DFT results

1. AlGa3P4 in #215, substitutional Fe on the Ga site, alloy with ordered site occupancies: DD-RSH-CAM (remark: less sure for a partly filled d or f shell; this method missed its lab check) trap level E_t − E_v (0/1−) 0.94 eV, trap depth E_c − E_t (0/1−) 1.43 eV
2. 2H-aluminium nitride, substitutional P on the Al site, net spin moment: 1 μB for charge -3, 0 μB for charge -4: r2SCAN (remark: one charge is never the lowest (negative U); an unsure charge correction; one charge would lose its carrier to a band; this method missed its lab check) trap level E_t − E_v (3−/4−) 4.98 eV, trap depth E_c − E_t (3−/4−) -0.07 eV